Calculated properties

monoclinic HfO$_{2}$, nitrogen–silicon defect pair (N$_\text{i}$–Si$_\text{Hf}$), charge 0, spin 1/2, about C1 symmetry, nucleus: O with 1 N at 1.33 Å and 2 Hf at 2.14 to 2.15 Å, 1.33 Å from the atom with the most spin | r²SCAN on HSE06 geometries (remark: this charge is never the stable one; in a test radical the isotropic part was over 25% off the all-electron value) | isotropic part of the ¹⁷O hyperfine tensor: -26.7 MHz | anisotropic ¹⁷O hyperfine coupling constant b (A∥ = a + 2b): -31.8 MHz
alpha-quartz SiO2 (space group P3221), interstitial Na, charge 0, spin 1/2, about C1 symmetry, nucleus: O with 2 Si at 1.60 to 1.71 Å and 1 Na at 2.34 Å, 1.71 Å from the atom with the most spin | DD-PBE0 on HSE06 geometries (remark: this charge is never the stable one) | isotropic part of the ¹⁷O hyperfine tensor: -21.9 MHz | anisotropic ¹⁷O hyperfine coupling constant b (A∥ = a + 2b): -2.69 MHz | C$_{Q}$(¹⁷O): -5.44 MHz | site spin magnetisation (Voronoi-cell integration): 0.020 electrons